Computed values

- amorphous SiO2 with 4.1×10¹⁴ OH/cm², reaction O-H* + Ru(PhEt)(Et-chd) → O-Ru(PhEt)(Et-chd·H)* (Ru(PhEt)(Et-chd) = (1-ethyl-1,4-cyclohexadiene)(ethylbenzene)ruthenium) at a full inhibitor layer of trimethoxy(propyl)silane (bound by Si(nPr)(OMe)3 + H* → SiC5H13O2* + CH4O; 2.8 per nm²), 1.45 nm² cell, gas at 10 Pa: transition-state theory on rev-vdW-DF2//r2SCAN+rVV10 (remark: not checked against measurements; a structure isn't fully relaxed; from a constrained structure, not a true saddle; one patch of a glass that a learned potential made; the slab has a lower form; with estimated vibrations) log10 of the rate constant of the reaction from the adsorbed state in s⁻¹ (250 °C) -49.9
- amorphous HfO2 with 6.7×10¹⁴ OH/cm², reaction O-[C8H11O2Si]* + HfCp(NMe2)3 → O-Hf(C5H5)(NMe2)2* + [C8H11O2Si]NMe2* (HfCp(NMe2)3 = (cyclopentadienyl)tris(dimethylamido)hafnium) at a full inhibitor layer of trimethoxy(phenyl)silane (bound by SiPh(OMe)3 + H* → SiC8H11O2* + CH4O; 2.5 per nm²), less one molecule per cell,, 1.19 nm² cell, gas at 10 Pa: transition-state theory on ωB97M-V//r2SCAN+rVV10 (remark: not checked against measurements; an unconfirmed saddle; one patch of a glass that a learned potential made; other bonds change too; the reference layer relaxed to a lower form; with estimated vibrations) log10 of the rate constant of the reaction from the adsorbed state in s⁻¹ (250 °C) -7.0
- bare TiN(100) surface, reaction [C4H11Si]* + Ru(tmm)(CO)3 → [C4H11Si]Ru(tmm)(CO)2* + CO (Ru(tmm)(CO)3 = tricarbonyl(trimethylenemethane)ruthenium) at a full inhibitor layer of butylsilane (bound by SiH3(nBu) → SiC4H11* + ½ H2; 5.6 per nm²), 1.78 nm² cell, gas at 10 Pa: transition-state theory on optB88-vdW//r2SCAN+rVV10 (remark: not checked against measurements; from a constrained structure, not a true saddle; its electronic state is in doubt; other bonds change too; with estimated vibrations) log10 of the rate constant of the reaction from the adsorbed state in s⁻¹ (250 °C) -54.1
- bare W(110), reaction HfCl4 → HfCl3* + Cl* at a full inhibitor layer of acetone (bound by acetone → C3H5O* + ½ H2; 4.7 per nm²), 1.48 nm² cell, gas at 10 Pa: transition-state theory on rev-vdW-DF2//r2SCAN+rVV10 (remark: not checked against measurements; from a constrained structure, not a true saddle; the top may be a constrained point on the way into the layer; with estimated vibrations) log10 of the rate constant of the reaction from the adsorbed state in s⁻¹ (250 °C) 8.4
- bare Cu(100) slab, reaction Hf(NMe2)4 → Hf(NMe2)3* + NMe2* (Hf(NMe2)4 = tetrakis(dimethylamido)hafnium) at a full inhibitor layer of aniline (bound by aniline → C6H6N* + ½ H2; 3.9 per nm²), 1.01 nm² cell, gas at 10 Pa: transition-state theory on rev-vdW-DF2//r2SCAN+rVV10 (remark: not checked against measurements; a higher saddle may lie on the way; a lower path may exist; an unconfirmed saddle; the inhibitors move aside, over an unknown barrier; with estimated vibrations) log10 of the rate constant of the reaction from the adsorbed state in s⁻¹ (250 °C) -19.3